compound; symmetry; theory; calculated GLLB-SC direct–fundamental gap difference [eV]
SrAs2O6; P-31m, no. 162; GLLB-SC; 0.23
lead-tin yellow type I (Pb2SnO4); P4_2/mbc, no. 135; GLLB-SC; 0.05
Cs2HfF6; P-3m1, no. 164; GLLB-SC; 0.00
ordered Hg0.25Cd0.75Te; P-43m, no. 215; GLLB-SC; 0.00